Calculated properties

According to r2SCAN, orthorhombic Ni2Cu7 (Immm) (at the lattice parameters of Ag2Cu7) has a calculated band gap of 0.00 eV. According to rev-vdW-DF2, CCl2F3I (Cmce) has a calculated band gap of 2.02 eV. According to r2SCAN, Ba2BiBr (R-3m) (-1% biaxial strain in the (0001) plane) has a calculated band gap of 1.07 eV. At the revTPSS level, LaGaWO6 (P312) shows a calculated band gap of 2.86 eV.